According to DD-PBE0 on HSE06 geometries, a La(Hf)-Cu(i) pair in monoclinic hafnium oxide (charge +1, spin 1/2, about C1 symmetry, nucleus: O with 1 Cu at 1.91 Å, 2 Hf at 2.14 to 2.15 Å and 1 La at 2.42 Å, 1.91 Å from the atom with the most spin) has an isotropic hyperfine interaction with the oxygen-17 nucleus of -29.0 MHz, an anisotropic ¹⁷O hyperfine coupling constant b (A∥ = a + 2b) of -16.9 MHz and a site spin magnetisation (Voronoi-cell integration) of 0.094 electrons.

At the RPBE on r2SCAN geometries level, Be migration by the vacancy mechanism in MoP in P-6m2 (on Mo's site, paired with a vacancy of Mo, rich limits set by the pure elements or spontaneous vacancies, ignoring other compounds) (remark: the same calculation in r2SCAN missed its lab check; a structure wasn't relaxed in its final electronic state; an upper bound; diffusion in real samples may be far faster) shows an activation energy of diffusion with equilibrium vacancies, Mo-rich of 5.52 eV and an activation energy of diffusion with equilibrium vacancies, P-rich of 4.26 eV.

According to a mean-field microkinetic model on r2SCAN+rVV10//rev-vdW-DF2 (worse than guessing on published processes), thermal ALD of CoSi2 on Co/Si-terminated CoSi2(110) using CoCl2, SiH4 and H2 in sequence (doses: 10 Pa for 2 s then 100 Pa for 10 s then 100 Pa for 10 s, with 5 s purges) (remark: this model missed its lab check; growth may be false or begin too cold, as the functionals may put it too far downhill; growth from the precursor alone may be false; self-limited growth; the amount may depend on the film's assumed reach) has a net Co GPC at 100 °C of 15 atoms/nm², a net Si GPC at 100 °C of 31 atoms/nm², a net Co GPC at 200 °C of 21 atoms/nm² and a net Si GPC at 200 °C of 42 atoms/nm².

At the HSE06-D3(BJ)//r2SCAN+rVV10 level, the etch step (*Si)2SiI2 → the surface without it + SiI2(g) (SiI2 leaving; once the site has reacted with 1 HI) on hydrogen-terminated silicon (111) with one Si-H bond per top-layer atom (1.15 nm² slab model) (remark: r2SCAN+rVV10 missed its lab check on barriers; the product is barely a minimum; the saddle may be that of another motion) shows a reverse activation barrier with respect to the adsorbed final state of 0.03 eV.

At the DD-RSH-CAM level, the Ni(i) defect in tetragonal ordered In0.5Al0.5P in P-4m2 (remark: a lower state may be missing; a further charge may be stable; this method missed its lab check) shows a highest stable charge q of 2 e and a q_min (lowest stable charge state) of 0.00 e.

At the PBEsol ΔSCF on r2SCAN+rVV10 geometries level, an O atom (bonded to N, and to Zr of the surface) of intact adsorbed N2O on clean m-ZrO2(-111) (at a coverage of 0.75/nm²) (remark: its lab check passed, but had no case like this; less sure, as electrons probably drifted into a level that the hole pulls down) shows an O 1s binding energy (referenced to the vacuum level of the adsorbate-free surface, calibrated to one measured line) of 540.89 eV and an O 1s BE shift from the substrate signal of 5.55 eV.

According to HSE06 hybrid DFT, Hf on Si's site next to S on O's site in alpha-quartz SiO2 in P3221 (charge +3, spin 1/2, about C1 symmetry, nucleus: O with 1 Si at 1.66 Å and 1 Hf at 1.89 Å, 2.93 Å from the atom with the most spin) has a principal component of A(¹⁷O) with the smallest absolute value of -4.71 MHz, a principal component of A(¹⁷O) with the second-largest magnitude of -4.76 MHz, a principal component of A(¹⁷O) with the largest absolute value of -12.3 MHz and a core correction A1c to the ¹⁷O Fermi-contact hyperfine coupling of 1.73 MHz.

According to HSE06 hybrid DFT, an O vacancy holding one H (charge 0; as H on metal; the missing O was bonded to 2 In and 1 Zn; nearest metals In at 2.1 Å, Zn at 2.2 Å, In at 2.4 Å, Ga at 3.1 Å and Ga at 3.8 Å) in amorphous InGaZnO4 of low density (4.75 g/cm³) (remark: not checked against measurements; a learned potential made the glass; it may ionize in a larger cell) has an Eq − ½(E_(q−1) + E_(q+1)) (> 0: charge state q never stable) of 0.45 eV.

According to harmonic transition-state theory on RPBE//rev-vdW-DF2, the HCOOH* → HCOO* + H* step on the (10-15) facet of Ru precovered with 1.2 DMPD per nm² (1.69 nm² cell, dmpd: 2,4-dimethylpentadienyl) (remark: any barrier to entering the layer is left out) has a base-10 logarithm of the reaction probability per incident gas molecule at 300 °C, if not blocked by the layer of -0.7.

According to PBEsol on HSE06 geometries, N on O's site next to N on O's site in theta-Al2O3 in C2/m (charge +1, spin 1/2, on the O site with 3 Al at a mean 1.79 Å and the O site with 3 Al at a mean 1.79 Å, about C2h symmetry, nucleus: Al with 3 O at 1.73 to 1.76 Å and 1 N at 1.99 Å, 1.99 Å from the atom with the most spin, mean of 4 alike) (remark: this charge is never the stable one; the isotropic part lacks core polarization) has a ²⁷Al isotropic hyperfine coupling constant of 46.6 MHz and a ²⁷Al anisotropic hyperfine constant b (A∥ = a + 2b) of 7.08 MHz.

According to HSE06 hybrid DFT, the Al(Si) defect in tetragonal zirconium silicate (ZrSiO4) in I41/amd (charge 0, spin 1/2, about Cs symmetry, nucleus: Zr with 8 O at 2.07 to 2.30 Å, 2.22 Å from the atom with the most spin) (remark: a lower, rearranged state exists; the isotropic part is numerically unsure by about 3 MHz; the isotropic part lacks core polarization) has a ⁹¹Zr principal hyperfine coupling constant of smallest magnitude of 8.12 MHz, a ⁹¹Zr hyperfine interaction tensor eigenvalue of second-largest magnitude of 8.24 MHz and a ⁹¹Zr hyperfine interaction tensor eigenvalue of greatest magnitude of 10.0 MHz.

At the LAK on r2SCAN+rVV10 geometries level, 2H-stacked WSe2 (P63/mmc) in which chlorine substitutes for 2.08% of the selenium atoms (impurity density 6.7×10²⁰ cm⁻³) (bulk layered host at its undoped r2SCAN+rVV10 lattice constants, regularly spaced neutral dopants, without spin-orbit effects) (remark: the same calculation in HSE06 missed its lab check) shows a calculated change in Eg on adding as many electrons to the undoped host in jellium of 0.001 eV.

At the HSE06 (partly with r2SCAN force constants) + T-matrix and Boltzmann transport level, the Cu(i) defect in periclase (magnesium oxide) (net charge +2, 1 unpaired e⁻, 1E20 defects/cc, free-carrier scattering omitted) (remark: the same calculation in r2SCAN missed its lab check on dopants that give free carriers; the defect's scattering is probably a little low; leaves out scattering by the defect's spin or reorientation; rough, as an atom is too loosely held to be harmonic) shows an average rate of phonon scattering by defects at 2 THz from bond-stiffness changes alone of 480 ns⁻¹, an average rate of phonon scattering by defects at 3 THz from bond-stiffness changes alone of 460 ns⁻¹, an average rate of phonon scattering by defects at 4 THz from bond-stiffness changes alone of 300 ns⁻¹, an average rate of phonon scattering by defects at 6 THz from bond-stiffness changes alone of 270 ns⁻¹, an average rate of phonon scattering by defects at 8 THz from bond-stiffness changes alone of 230 ns⁻¹ and an average rate of phonon scattering by defects at 12 THz from bond-stiffness changes alone of 290 ns⁻¹.

At the r2SCAN meta-GGA level, an O atom (bonded to 2 In and 1 Ga; 3.40 Å from the defect) at an O vacancy (charge +2; the missing O was bonded to 2 In, 1 Ga and 1 Zn; nearest metals In at 2.1 Å, Ga at 2.2 Å, In at 2.3 Å, Zn at 2.6 Å and In at 3.2 Å) in amorphous oxide with a metal composition of In:Ga:Zn = 2:3:1 (remark: such values missed their lab check; a learned potential made the glass) shows a NQCC C_Q for ¹⁷O of 5.40 MHz and a quadrupole asymmetry parameter η of 0.72.

At the r2SCAN+rVV10//rev-vdW-DF2 level, the reaction CH2C* → CHC* + H* on Ni/Si-terminated NiSi(010) (axes b < a < c) (remark: the same calculation in rev-vdW-DF2 missed its lab check) shows an intrinsic activation energy of the surface step, from the adsorbed reactant of 1.47 eV.

According to r2SCAN meta-GGA, an O atom (bonded to 2 In and 2 Ga at 1.88 to 2.31 Å) in amorphous indium-gallium oxide (2:1 In:Ga) (no defects, quench #8) (remark: such values missed their lab check; a learned potential made the glass) has a NQCC C_Q for ¹⁷O of 2.90 MHz and a quadrupole asymmetry parameter η of 0.21.

According to LC-ωPBE, a near-interface Si dangling bond with three O back-bonds at SiO2/Si(110) (4.3 Å into the amorphous SiO2 from interface 2, total charge 0, reaction: Si• + NH3 → Si-NH2 + H) (remark: one path at one site in one model; the bonds that change differ from those named; an end point may not be fully relaxed; not checked against measurements) has a reverse barrier of 0.50 eV.

According to rev-vdW-DF2 on r2SCAN+rVV10 geometries, one NO molecule in amorphous SiOC (9 at.% C, no H, modeled as Si42C10O64) (at one cell's bottleneck, in a ring of 8 Si, 1 C and 7 O atoms, centred 2.29 Å from the nearest atom of the undisturbed glass, closest contact O to O 2.50 Å) (remark: not checked against measurements; the glass is a bond-switching model; the search can miss sites where the gas takes an electron or reacts; the barrier is only a lower bound for its path) has an activation energy for permeation, from the gas phase to the top of the easiest path through the glass of 0.55 eV and a migration energy Em (deepest site to the peak of the lowest-barrier path across the glass) of 0.91 eV.

At the HSE06 hybrid DFT level, a Ga vacancy near the interface of Al2SiO5 on GaN(0001) (0.8 Å into the GaN from interface 1, the Ga face, (0001), of GaN against Al2SiO5, at a site bonded to 3 N + 1 O) (remark: one site in one model; a metastable level; a broken-symmetry spin state; this method missed its lab check) shows a (+1/0) charge transition level above the VBM of GaN of 1.41 eV, a (+1/0) charge transition level below the CBM of GaN of 1.80 eV, a Fermi level above the amorphous Al2SiO5 VBM at which charge states +1 and 0 have equal formation energy of 2.19 eV, an E_CBM(a-Al2SiO5) − ε(+1/0) of 3.52 eV, a (0/-1) charge transition level above the VBM of GaN of 1.31 eV and a (0/-1) charge transition level below the CBM of GaN of 1.90 eV.

At the HSE06 hybrid DFT level, a Ga dangling bond (backed by three N) after Cl addition, near the interface of Si3N4 on the polar faces of Al0.25Ga0.75N (within Al0.25Ga0.75N at 0.6 Å from interface 1, formed by Si3N4 and the metal-polar (0001) surface of Al0.25Ga0.75N) (remark: one site in one model; the site was built around H, so may be tight; a lower structure may be missing; the passivant also bonds to other atoms; not checked against measurements) shows an energy required to remove the Cl atom to a free neutral atom at fixed defect charge 0 of 3.46 eV and a binding energy relative to an isolated Cl atom with the Fermi level at midgap of Al0.25Ga0.75N (positive = bound) of 2.43 eV.

At the r2SCAN on r2SCAN+rVV10 geometries level, the reaction Si-O + H2 → Si-H + H-O of one molecule with one Si-O bond in amorphous Hf2Si2O5N2 (lowest found in a search over such bonds) (remark: barely checked against measurements; a learned potential made the glass; probably about 0.2 eV too low, to judge by coupled cluster on molecules; the search is unsure in glasses with a metal; the attacked bond doesn't fully break; a higher saddle may lie on the way) shows a TS energy (relative to the isolated molecule and bare glass) of 1.43 eV.

According to DD-PBE0 on HSE06 geometries, the Ca(Si) defect in 4H-silicon carbide (4H polytype, charge +1, spin 3/2, on the quasi-cubic site of Si, about Cs symmetry, nucleus: Si with 4 C at 1.83 to 1.89 Å, 3.85 Å from the atom with the most spin, mean of 4 alike) (remark: a state with opposed spins is lower; the ground state is unsure) has a site spin magnetisation (Voronoi-cell integration) of 0.004 electrons.

According to r2SCAN molecular dynamics, one impact of a neutral 25 eV Kr atom on bare W(110) surface (perpendicular impact on a slab at 0 K, lateral offsets of 0.87 Å from an uppermost W and 0.84 Å from W lying 2.1 Å below the top, depth positive below the highest host atom) (remark: one trajectory, not a mean) has a substrate kinetic energy Ek at 202.5 fs of 5.25 eV and a substrate kinetic energy Ek at 370.5 fs of 3.53 eV.

According to rev-vdW-DF2, HCOOH* → HCOO* + H* on Mo(321) already carrying 3.6 × 10¹⁴ N(CH3)2/cm² (lateral cell area: 1.11 nm²) (remark: this method missed its lab check on clean surfaces' barriers) has an intrinsic activation energy of the surface step, from the adsorbed reactant of 0.49 eV, a reverse reaction barrier with respect to separately adsorbed products of 1.92 eV and a ΔETS relative to the clean surface (gas-phase reference for both) of 0.16 eV.